Li<sub>5</sub>Pt<sub>2</sub>H<sub>9</sub> (space group I4/mcm, #140), conduction electrons
functional: HSE06 with spin–orbit coupling
Seebeck coefficient (1e+18 cm⁻³ doping, 600 K): -474 μV K⁻¹
Seebeck coefficient (1e+19 cm⁻³ doping, 600 K): -280 μV K⁻¹
Seebeck coefficient (1e+20 cm⁻³ doping, 600 K): -110 μV K⁻¹

titanite-type CaAlSiO<sub>4</sub>F, conduction electrons
functional: HSE06 with spin–orbit coupling
Seebeck coefficient (1e+18 cm⁻³ doping, 600 K): -488 μV K⁻¹
Seebeck coefficient (1e+19 cm⁻³ doping, 600 K): -293 μV K⁻¹
Seebeck coefficient (1e+20 cm⁻³ doping, 600 K): -120 μV K⁻¹

In2SnTe4 (space group I-4), holes
functional: HSE06 with spin–orbit coupling
Seebeck coefficient (1e+18 cm⁻³ doping, 600 K): 642 μV K⁻¹
Seebeck coefficient (1e+19 cm⁻³ doping, 600 K): 465 μV K⁻¹
Seebeck coefficient (1e+20 cm⁻³ doping, 600 K): 271 μV K⁻¹
Seebeck coefficient (1e+21 cm⁻³ doping, 600 K): 99 μV K⁻¹

ordered Mg<sub>0.25</sub>Cd<sub>0.75</sub>Te (space group Amm2, #38), holes in the valence band
functional: HSE06 with spin–orbit coupling
Seebeck coefficient (1e+18 cm⁻³ doping, 600 K): 577 μV K⁻¹
Seebeck coefficient (1e+19 cm⁻³ doping, 600 K): 380 μV K⁻¹
Seebeck coefficient (1e+20 cm⁻³ doping, 600 K): 194 μV K⁻¹
Seebeck coefficient (1e+21 cm⁻³ doping, 600 K): 60 μV K⁻¹

ZnTiO<sub>3</sub> (space group R-3c, #167), conduction electrons
functional: HSE06 with spin–orbit coupling
Seebeck coefficient (1e+18 cm⁻³ doping, 600 K): -786 μV K⁻¹
Seebeck coefficient (1e+19 cm⁻³ doping, 600 K): -588 μV K⁻¹
Seebeck coefficient (1e+20 cm⁻³ doping, 600 K): -390 μV K⁻¹
Seebeck coefficient (1e+21 cm⁻³ doping, 600 K): -195 μV K⁻¹

GaBF4 (space group Pnma), holes
functional: r2SCAN with spin–orbit coupling
remark: The holes are so heavy that they may hop rather than move in bands, which the calculation assumes
Seebeck coefficient (1e+18 cm⁻³ doping, 600 K): 837 μV K⁻¹
Seebeck coefficient (1e+19 cm⁻³ doping, 600 K): 639 μV K⁻¹
Seebeck coefficient (1e+20 cm⁻³ doping, 600 K): 440 μV K⁻¹
Seebeck coefficient (1e+21 cm⁻³ doping, 600 K): 243 μV K⁻¹

Ba<sub>2</sub>TeF<sub>2</sub> (space group I4/mmm, #139), conduction electrons
functional: HSE06 with spin–orbit coupling
Seebeck coefficient (1e+18 cm⁻³ doping, 600 K): -545 μV K⁻¹
Seebeck coefficient (1e+19 cm⁻³ doping, 600 K): -348 μV K⁻¹
Seebeck coefficient (1e+20 cm⁻³ doping, 600 K): -170 μV K⁻¹
Seebeck coefficient (1e+21 cm⁻³ doping, 600 K): -64 μV K⁻¹

C<sub>14</sub>H<sub>8</sub>Ag<sub>2</sub>N<sub>8</sub> (space group P-1, #2), conduction electrons
functional: HSE06 with spin–orbit coupling
Seebeck coefficient (1e+18 cm⁻³ doping, 600 K): -643 μV K⁻¹
Seebeck coefficient (1e+19 cm⁻³ doping, 600 K): -445 μV K⁻¹
Seebeck coefficient (1e+20 cm⁻³ doping, 600 K): -252 μV K⁻¹
Seebeck coefficient (1e+21 cm⁻³ doping, 600 K): -81 μV K⁻¹

Ba3SrMo4O16 (space group P1), holes
functional: r2SCAN with spin–orbit coupling
remark: The holes are so heavy that they may hop rather than move in bands, which the calculation assumes
Seebeck coefficient (1e+18 cm⁻³ doping, 600 K): 812 μV K⁻¹
Seebeck coefficient (1e+19 cm⁻³ doping, 600 K): 614 μV K⁻¹
Seebeck coefficient (1e+20 cm⁻³ doping, 600 K): 415 μV K⁻¹
Seebeck coefficient (1e+21 cm⁻³ doping, 600 K): 218 μV K⁻¹

RbNdSe<sub>2</sub> (space group R-3m, #166), conduction electrons
functional: HSE
Seebeck coefficient (1e+18 cm⁻³ doping, 600 K): -618 μV K⁻¹
Seebeck coefficient (1e+19 cm⁻³ doping, 600 K): -421 μV K⁻¹
Seebeck coefficient (1e+20 cm⁻³ doping, 600 K): -229 μV K⁻¹
Seebeck coefficient (1e+21 cm⁻³ doping, 600 K): -80 μV K⁻¹

orthorhombic CaBr<sub>2</sub>, holes in the valence band
functional: HSE06 with spin–orbit coupling
Seebeck coefficient (1e+18 cm⁻³ doping, 600 K): 644 μV K⁻¹
Seebeck coefficient (1e+19 cm⁻³ doping, 600 K): 447 μV K⁻¹
Seebeck coefficient (1e+20 cm⁻³ doping, 600 K): 264 μV K⁻¹
Seebeck coefficient (1e+21 cm⁻³ doping, 600 K): 146 μV K⁻¹

RbH<sub>2</sub>PO<sub>2</sub> (space group Pnma, #62), holes in the valence band
functional: HSE06 with spin–orbit coupling
remark: The holes are so heavy that they may hop rather than move in bands, which the calculation assumes
Seebeck coefficient (1e+18 cm⁻³ doping, 600 K): 805 μV K⁻¹
Seebeck coefficient (1e+19 cm⁻³ doping, 600 K): 606 μV K⁻¹
Seebeck coefficient (1e+20 cm⁻³ doping, 600 K): 407 μV K⁻¹
Seebeck coefficient (1e+21 cm⁻³ doping, 600 K): 204 μV K⁻¹

AgCuIn<sub>2</sub>Se<sub>4</sub> (space group I-42m, #121), conduction electrons
functional: HSE06 with spin–orbit coupling
Seebeck coefficient (1e+18 cm⁻³ doping, 600 K): -273 μV K⁻¹
Seebeck coefficient (1e+19 cm⁻³ doping, 600 K): -115 μV K⁻¹

Ca<sub>2</sub>Sb<sub>2</sub>O<sub>2</sub>Se<sub>3</sub> (space group C2/m, #12), conduction electrons
functional: r2SCAN with spin–orbit coupling
remark: The undoped crystal's own electrons and holes change the coefficient by 10 μV/K or more up to 10¹⁸ per cm³ at 600 K and up to 10¹⁹ at 900 K, and the second set's often at heavier doping and lower temperature too. Those values hang on the gap, and on giving electrons and holes the same relaxation time. r2SCAN usually makes a gap too narrow. HSE06 gives these bands a gap of 0.63 eV
Seebeck coefficient (1e+18 cm⁻³ doping, 600 K): -321 μV K⁻¹
Seebeck coefficient (1e+19 cm⁻³ doping, 600 K): -370 μV K⁻¹
Seebeck coefficient (1e+20 cm⁻³ doping, 600 K): -196 μV K⁻¹
Seebeck coefficient (1e+21 cm⁻³ doping, 600 K): -87 μV K⁻¹

Ba<sub>2</sub>PdHfO<sub>6</sub> (space group Fm-3m, #225), conduction electrons
functional: r2SCAN with spin–orbit coupling
Seebeck coefficient (1e+18 cm⁻³ doping, 600 K): -731 μV K⁻¹
Seebeck coefficient (1e+19 cm⁻³ doping, 600 K): -533 μV K⁻¹
Seebeck coefficient (1e+20 cm⁻³ doping, 600 K): -336 μV K⁻¹
Seebeck coefficient (1e+21 cm⁻³ doping, 600 K): -148 μV K⁻¹

Cs<sub>2</sub>NaGaF<sub>6</sub> (space group R-3m, #166), conduction electrons
functional: r2SCAN with spin–orbit coupling
Seebeck coefficient (1e+18 cm⁻³ doping, 600 K): -494 μV K⁻¹
Seebeck coefficient (1e+19 cm⁻³ doping, 600 K): -298 μV K⁻¹
Seebeck coefficient (1e+20 cm⁻³ doping, 600 K): -124 μV K⁻¹

AuAsSe (space group Pca2<sub>1</sub>, #29), conduction electrons
functional: HSE06 with spin–orbit coupling
Seebeck coefficient (1e+18 cm⁻³ doping, 600 K): -502 μV K⁻¹
Seebeck coefficient (1e+19 cm⁻³ doping, 600 K): -311 μV K⁻¹
Seebeck coefficient (1e+20 cm⁻³ doping, 600 K): -136 μV K⁻¹
Seebeck coefficient (1e+21 cm⁻³ doping, 600 K): -52 μV K⁻¹

Zn<sub>2</sub>GaO<sub>2</sub>N (space group Cmc2<sub>1</sub>, #36), holes in the valence band
functional: r2SCAN with spin–orbit coupling
Seebeck coefficient (1e+18 cm⁻³ doping, 600 K): 754 μV K⁻¹
Seebeck coefficient (1e+19 cm⁻³ doping, 600 K): 556 μV K⁻¹
Seebeck coefficient (1e+20 cm⁻³ doping, 600 K): 361 μV K⁻¹
Seebeck coefficient (1e+21 cm⁻³ doping, 600 K): 186 μV K⁻¹

Be<sub>2</sub>GeSiAs<sub>4</sub> (space group I-4, #82), conduction electrons
functional: HSE06 with spin–orbit coupling
Seebeck coefficient (1e+18 cm⁻³ doping, 600 K): -446 μV K⁻¹
Seebeck coefficient (1e+19 cm⁻³ doping, 600 K): -255 μV K⁻¹
Seebeck coefficient (1e+20 cm⁻³ doping, 600 K): -109 μV K⁻¹

α-RbN3 (space group I4/mcm), electrons
functional: HSE06 with spin–orbit coupling
Seebeck coefficient (1e+18 cm⁻³ doping, 600 K): -628 μV K⁻¹
Seebeck coefficient (1e+19 cm⁻³ doping, 600 K): -430 μV K⁻¹
Seebeck coefficient (1e+20 cm⁻³ doping, 600 K): -242 μV K⁻¹
Seebeck coefficient (1e+21 cm⁻³ doping, 600 K): -117 μV K⁻¹

Ba<sub>2</sub>YNbO<sub>6</sub> (space group Fm-3m, #225), holes in the valence band
functional: HSE06 with spin–orbit coupling
Seebeck coefficient (1e+18 cm⁻³ doping, 600 K): 814 μV K⁻¹
Seebeck coefficient (1e+19 cm⁻³ doping, 600 K): 616 μV K⁻¹
Seebeck coefficient (1e+20 cm⁻³ doping, 600 K): 418 μV K⁻¹
Seebeck coefficient (1e+21 cm⁻³ doping, 600 K): 221 μV K⁻¹

BaPd<sub>2</sub>P<sub>2</sub> (space group P4/mmm, #123), conduction electrons
functional: r2SCAN with spin–orbit coupling
remark: The undoped crystal's own electrons and holes change the coefficient by 10 μV/K or more up to 10²¹ per cm³ at 300 K, up to 10²¹ at 600 K and up to 10²¹ at 900 K, and the second set's often at heavier doping and lower temperature too. Those values hang on the overlap, and on giving electrons and holes the same relaxation time. r2SCAN can close a real gap
Seebeck coefficient (1e+18 cm⁻³ doping, 600 K): -4 μV K⁻¹
Seebeck coefficient (1e+19 cm⁻³ doping, 600 K): -4 μV K⁻¹
Seebeck coefficient (1e+20 cm⁻³ doping, 600 K): -4 μV K⁻¹
Seebeck coefficient (1e+21 cm⁻³ doping, 600 K): -1 μV K⁻¹

costibite CoSbS (space group Pmn2<sub>1</sub>, #31), holes in the valence band
functional: HSE06 with spin–orbit coupling
Seebeck coefficient (1e+18 cm⁻³ doping, 600 K): 514 μV K⁻¹
Seebeck coefficient (1e+19 cm⁻³ doping, 600 K): 361 μV K⁻¹
Seebeck coefficient (1e+20 cm⁻³ doping, 600 K): 179 μV K⁻¹
Seebeck coefficient (1e+21 cm⁻³ doping, 600 K): 51 μV K⁻¹

Y<sub>3</sub>In<sub>3</sub>ZrSe<sub>8</sub> (space group R-3m, #166), conduction electrons
functional: r2SCAN with spin–orbit coupling
remark: The undoped crystal's own electrons and holes change the coefficient by 10 μV/K or more up to 10¹⁸ per cm³ at 300 K, up to 10¹⁹ at 600 K and up to 10²⁰ at 900 K, and the second set's often at heavier doping and lower temperature too. Those values, of which some even have their sign reversed, hang on the gap, and on giving electrons and holes the same relaxation time. r2SCAN usually makes a gap too narrow. HSE06 gives these bands a gap of 0.48 eV
Seebeck coefficient (1e+18 cm⁻³ doping, 600 K): 92 μV K⁻¹
Seebeck coefficient (1e+19 cm⁻³ doping, 600 K): -149 μV K⁻¹
Seebeck coefficient (1e+20 cm⁻³ doping, 600 K): -198 μV K⁻¹
Seebeck coefficient (1e+21 cm⁻³ doping, 600 K): -80 μV K⁻¹

Sm<sub>2</sub>(CN<sub>2</sub>)<sub>3</sub> (space group C2/m, #12), holes in the valence band
functional: r2SCAN with spin–orbit coupling
Seebeck coefficient (1e+18 cm⁻³ doping, 600 K): 730 μV K⁻¹
Seebeck coefficient (1e+19 cm⁻³ doping, 600 K): 532 μV K⁻¹
Seebeck coefficient (1e+20 cm⁻³ doping, 600 K): 335 μV K⁻¹
Seebeck coefficient (1e+21 cm⁻³ doping, 600 K): 151 μV K⁻¹

ordered ZnSe<sub>0.5</sub>S<sub>0.5</sub> (space group R3m, #160), conduction electrons
functional: HSE06 with spin–orbit coupling
Seebeck coefficient (1e+18 cm⁻³ doping, 600 K): -360 μV K⁻¹
Seebeck coefficient (1e+19 cm⁻³ doping, 600 K): -175 μV K⁻¹
Seebeck coefficient (1e+20 cm⁻³ doping, 600 K): -54 μV K⁻¹

ordered GeSe<sub>0.875</sub>S<sub>0.125</sub> (space group P-1, #2), conduction electrons
functional: HSE06 with spin–orbit coupling
Seebeck coefficient (1e+18 cm⁻³ doping, 600 K): -630 μV K⁻¹
Seebeck coefficient (1e+19 cm⁻³ doping, 600 K): -432 μV K⁻¹
Seebeck coefficient (1e+20 cm⁻³ doping, 600 K): -239 μV K⁻¹
Seebeck coefficient (1e+21 cm⁻³ doping, 600 K): -60 μV K⁻¹

InGaSnF<sub>6</sub> (space group P3m1, #156), holes in the valence band
functional: HSE06 with spin–orbit coupling
Seebeck coefficient (1e+18 cm⁻³ doping, 600 K): 793 μV K⁻¹
Seebeck coefficient (1e+19 cm⁻³ doping, 600 K): 595 μV K⁻¹
Seebeck coefficient (1e+20 cm⁻³ doping, 600 K): 397 μV K⁻¹
Seebeck coefficient (1e+21 cm⁻³ doping, 600 K): 199 μV K⁻¹

CaBi<sub>2</sub>O<sub>4</sub> (space group C2/c, #15), holes in the valence band
functional: r2SCAN with spin–orbit coupling
remark: The holes are so heavy that they may hop rather than move in bands, which the calculation assumes
Seebeck coefficient (1e+18 cm⁻³ doping, 600 K): 752 μV K⁻¹
Seebeck coefficient (1e+19 cm⁻³ doping, 600 K): 554 μV K⁻¹
Seebeck coefficient (1e+20 cm⁻³ doping, 600 K): 356 μV K⁻¹
Seebeck coefficient (1e+21 cm⁻³ doping, 600 K): 160 μV K⁻¹

GeP2S6 (space group R3), electrons
functional: HSE06 with spin–orbit coupling
Seebeck coefficient (1e+18 cm⁻³ doping, 600 K): -595 μV K⁻¹
Seebeck coefficient (1e+19 cm⁻³ doping, 600 K): -402 μV K⁻¹
Seebeck coefficient (1e+20 cm⁻³ doping, 600 K): -243 μV K⁻¹
Seebeck coefficient (1e+21 cm⁻³ doping, 600 K): -116 μV K⁻¹

MgTiF<sub>6</sub> (space group R-3, #148), conduction electrons
functional: r2SCAN with spin–orbit coupling
remark: The electrons are so heavy that they may hop rather than move in bands, which the calculation assumes
Seebeck coefficient (1e+18 cm⁻³ doping, 600 K): -930 μV K⁻¹
Seebeck coefficient (1e+19 cm⁻³ doping, 600 K): -731 μV K⁻¹
Seebeck coefficient (1e+20 cm⁻³ doping, 600 K): -533 μV K⁻¹
Seebeck coefficient (1e+21 cm⁻³ doping, 600 K): -333 μV K⁻¹

ErBi<sub>2</sub>O<sub>4</sub>Br (space group P4/mmm, #123), conduction electrons
functional: HSE
Seebeck coefficient (1e+18 cm⁻³ doping, 600 K): -418 μV K⁻¹
Seebeck coefficient (1e+19 cm⁻³ doping, 600 K): -226 μV K⁻¹
Seebeck coefficient (1e+20 cm⁻³ doping, 600 K): -78 μV K⁻¹